DFT results

1. Pd5Mn3 (Cmmm, No. 65): r²SCAN ρ_calc 9.73 g cm⁻³, energy relative to competing phases 2 meV per atom, cohesive energy of the solid 4.25 eV atom⁻¹, DOS at the Fermi level 0.29 per eV per atom